DFT results

- Ca-Fe-Ga compound CaFe3Ga2 [P6/mmm]: r2SCAN meta-GGA density 6.08 g/cm3, signed distance to the hull of all other phases (positive above) 199 meV/atom, cohesion energy 3.73 eV/atom, total density of states (TDOS) at EF 0.51 per eV per atom
- YAlO3 (yttrium orthoaluminate) [Pnma]: r2SCAN meta-GGA density 5.34 g/cm3, signed distance to the hull of all other phases (positive above) 0 meV/atom [experimental value: density 5.37 g/cm³ (298 K, Ce-activated)]